With DFT-r2SCAN, we obtain for SrCr10O15 in Cmce a formation energy from the elements of -2.38 eV per atom.